Computed values

Compound & Symmetry & Theory & Bulk modulus [GPa] \\
\hline
orthorhombic HfSn2GeO8 & Cmmm, orthorhombic & PBEsol & 205 \\
triclinic MnScAlS2Se2 & P1, triclinic & PBEsol & 29 \\
tetragonal ZnCdSn2Sb4 & I-4, tetragonal & PET-OMat-S (machine-learned potential) & 36 \\
orthorhombic MgZn4Se4Te & Imm2, orthorhombic & PBEsol & 58 \\